Computed values

r2SCAN+D3(BJ) run on 2H-SnS2 in P-3m1, +2.4% shear strain between [0001] and [11-20] finished: E_strain = 0.400 meV per atom, shear stress τ = 0.228 GPa
r2SCAN meta-GGA run on ZnO in F-43m, -0.8% biaxial strain in the (110) plane finished: E_strain = 1.088 meV per atom, ⟨σ∥⟩ (tension positive) = -1.808 GPa
PBEsol+D3(BJ) run on Al3AsSb2 in No. 119, uniaxial strain ∥ [001]: -3% finished: E_strain = 3.960 meV per atom, uniaxial tensile stress (negative in compression) = -1.544 GPa
non-SCC DFTB (tight binding) run on β-cristobalite SiO2 in No. 122, [110], [001] shear strain component = +4.5% finished: E_strain = 2.300 meV per atom, shear stress τ = 1.210 GPa
HSE06 hybrid DFT run on TiAg in No. 51, +2.4% (010) biaxial strain, out-of-plane dimension fixed (remark: doubtful) finished: E_strain = 15.38 meV per atom
DFT-LDA run on ordered In0.5Al0.5Sb0.25As0.75 in No. 115, uniaxial strain ∥ [001]: -0.75% finished: E_strain = 0.248 meV per atom, uniaxial tensile stress (negative in compression) = -0.400 GPa
r2SCAN+D3(BJ) run on ZnAl2SnO6 in P-3m1, +1.6% biaxial strain in the (0001) plane finished: E_strain = 6.070 meV per atom, ⟨σ∥⟩ (tension positive) = 5.040 GPa
MACE-MPA-0 (machine-learned potential) run on tetragonal BaO2 in No. 139, [001], [110] shear strain component = +4.5% finished: E_strain = 3.531 meV per atom, shear stress τ = 1.443 GPa
rev-vdW-DF2 run on B2AsN in P-4m2, +1.5% biaxial strain in the (001) plane finished: E_strain = 5.683 meV per atom, ⟨σ∥⟩ (tension positive) = 6.036 GPa
DFT (PBEsol) run on ordered In0.25Ga0.25Al0.5N in No. 38, -1.5% (001) biaxial strain, out-of-plane dimension fixed finished: E_strain = 7.285 meV per atom, ⟨σ∥⟩ (tension positive) = -6.304 GPa
rVV10 run on rock-salt PbSe in Fm-3m, +0.5% biaxial strain in the (110) plane finished: E_strain = 0.429 meV per atom, ⟨σ∥⟩ (tension positive) = 0.449 GPa
MACE-MPA-0+D3(BJ) (machine-learned potential) run on InAlTe3 in P21/m, +2.4% shear strain between [010] and [001] finished: E_strain = 0.454 meV per atom, shear stress τ = 0.186 GPa